Calculated properties

With r²SCAN+rVV10, we obtain for neutral H_i in cubic CsFeF3 (calculated in a cell of 35 atoms) (remark: doubtful: the cells may differ in a second way, such as a distortion that only some of them made, so their differences needn't come from the stated change) a density of states N(E) averaged over approximately EF ± 0.4 eV of 0.056 states/eV per atom.

With r²SCAN-L, we obtain for copper germanium selenide (Cu2GeSe3) in P31m, no. 157 a density of states N(E) averaged over approximately EF ± 0.4 eV of 0.478 states/eV per atom.

Calculations on Sb substituting for Te (next to 2 Nb and 1 V) in a sheet of Nb3VTe8 (12.5% Sb) with r²SCAN (remark: not the ground state) yield a density of states N(E) averaged over approximately EF ± 0.4 eV of 0.524 states/eV per atom, a spin polarization P close to the Fermi level of 19.10 %, a total spin magnetic moment of the cell of 2.56 μ_B and a maximum spin magnetic moment on a single atom of 1.959 μ_B.

Calculations on Au_Ru (site 1 of 2) in Hf5Ru3 in P4/mmm, no. 123 (1 out of 12) with r²SCAN+SOC yield a density of states N(E) averaged over approximately EF ± 0.4 eV of 0.673 states/eV per atom.

Calculations on Zr_W in WCoPt2 in I4/mmm, no. 139 (1 out of 9) with N12 yield a density of states N(E) averaged over approximately EF ± 0.4 eV of 1.026 states/eV per atom, a spin polarization P close to the Fermi level of -23.37 %, a total spin magnetic moment of the cell of 4.703 μ_B and a maximum spin magnetic moment on a single atom of 0.917 μ_B.

With HSE, we obtain for neutral Ge_i in NaInGe in F-43m, no. 216 (calculated in a cell of 24 atoms) a density of states N(E) averaged over approximately EF ± 0.4 eV of 0.181 states/eV per atom.

With HSE, we obtain for Ge_Al (4-fold site) in SrAg2Al2 in Cmme, no. 67 (1 out of 12) a density of states N(E) averaged over approximately EF ± 0.4 eV of 0.398 states/eV per atom.

Calculations on zincblende manganese mononitride in F-43m, no. 216 with TPSS (remark: doubtful: the average over energy may be far from the value at the Fermi level itself, and can even change the other way) yield a density of states N(E) averaged over approximately EF ± 0.4 eV of 0.815 states/eV per atom.

Calculations on ordered In0.75Ga0.25Bi in P-43m, no. 215 with SG4 yield a density of states N(E) averaged over approximately EF ± 0.4 eV of 0.466 states/eV per atom.

Calculations on Cu4Ni in I4/m, no. 87 with DFT-LDA yield a density of states N(E) averaged over approximately EF ± 0.4 eV of 0.491 states/eV per atom.

With GGA-PBEsol, we obtain for neutral B_i in ordered Zr0.875Ti0.125N in P4/mmm, no. 123 (calculated in a cell of 32 atoms) a density of states N(E) averaged over approximately EF ± 0.4 eV of 0.304 states/eV per atom.

Calculations on Fe_Si in D03 trimanganese silicide (1 out of 8) with r²SCAN (remark: doubtful: the cells may be in different spin or electronic states, so their differences needn't come from the stated change) yield a density of states N(E) averaged over approximately EF ± 0.4 eV of 0.565 states/eV per atom, a spin polarization P close to the Fermi level of 95.06 %, a total spin magnetic moment of the cell of 12 μ_B and a maximum spin magnetic moment on a single atom of 3.244 μ_B.